Simulation summary

crystal & symmetry & method & mean nearest-neighbour (NN) distance of titanium for a coordination number of 8 [angstrom] \\
\hline
Ti2Rh & C2/m & r2SCAN & 2.736 \\